Simulation summary

formula  space group  system  theory  remark  result
Ti₂WCr₃  P4/mmm, No. 123  -  vdW-DF-cx  -  total magnetic moment per atom 0.24 μB per atom
ZrTaSi  P4/nmm, No. 129  neutral Zr monovacancy (VZr), 24-atom supercell, elemental reference states  GGA-PBEsol  -  defect formation enthalpy ΔH_f 4.99 eV
Ba₂Au₃Cu  Fmmm, No. 69  neutral antisite Cu on the Au sublattice (CuAu) (site 1 of 2), 36-atom supercell  BEEF-vdW  -  density of electronic states g(E) within roughly 0.4 eV on either side of the Fermi level 0.396 states/eV per atom
Sr₅Al₅Sn  P6̄m2, No. 187  -  r2SCAN+SOC  doubtful  density of electronic states g(E) within roughly 0.4 eV on either side of the Fermi level 0.351 states/eV per atom
Rb2TiF5  Immm  (010) surface, 6.3 Å film  HSEsol  -  total magnetic moment per atom 0.12 μB per atom
ZrTa₃Pt₂Ge₄  Cm, No. 8  -  GGA-PBEsol  -  transverse acoustic velocity v_T in polycrystalline form 1.716 km/s; Debye temperature derived from elastic moduli 226.8 K
Sc₄SiGeO₁₀  I4̄m2, No. 119  -  r2SCANh  doubtful: it includes the strain energy of another functional's geometry  enthalpy of mixing ΔH_mix from the I41/amd end members Sc₂SiO₅ and Sc₂GeO₅ 3.257 meV atom⁻¹
Ag₃CuZn₁₂  P4/mmm, No. 123  Cd substitutional on Zn (CdZn) (site 2 of 5), 8.33% Cd substitution  WC  -  density of electronic states g(E) within roughly 0.4 eV on either side of the Fermi level 0.278 states/eV per atom
Zr₃S₅Te  -  free-standing 2D crystal  WC  -  ionization energy 5.98 eV
TaSnSe₂  P6̄m2, No. 187  (112̄0)-oriented surface, thickness t = 5.1 Å  r2SCAN+SOC  doubtful  density of electronic states g(E) within roughly 0.2 eV on either side of the Fermi level 0.544 states/eV per atom
La₂PtN₂  I4/mmm, No. 139  -  HSE12  -  computed maximum bandgap in the neighbourhood of the Fermi energy 0.437 eV; computed ε(lowest unoccupied) − ε(highest occupied) 0.437 eV
Y₂CuAl₃  P6₃/mmc, No. 194  -  SevenNet-l3i5 (machine-learned potential)  -  wavenumber of the lowest-lying optical phonon at the Brillouin zone centre (negative if imaginary) 77.74 1/cm
La₂Ir₄CuSi₃  P4̄m2, No. 115  neutral Ir monovacancy (VIr) (site 2 of 3), 30-atom supercell, elemental reference states  r²SCAN  -  defect formation enthalpy ΔH_f 2.62 eV
MnP-type IrSi  Pnma  (110) surface, 7.0 Å film  LDA  -  density of electronic states g(E) within roughly 0.2 eV on either side of the Fermi level 0.485 states/eV per atom
ScZrTi₂P₂  I4mm, No. 107  neutral Ti interstitial (Tiᵢ), 30-atom supercell, elemental reference states  PET-MAD-S 1.6 (machine-learned potential)  -  defect formation enthalpy ΔH_f 5.29 eV
LiAg₃Cl₄  I4̄2m, No. 121  -  rSCAN  -  energy at which optical absorption first reaches 10 per micrometre 4.861 eV; reflectance (589 nm) 9.676 %; index of refraction n for 589 nm light 1.903; extinction coefficient at 589 nm 0.001; index of refraction n for 193 nm light 2.209; extinction coefficient at 193 nm 0.352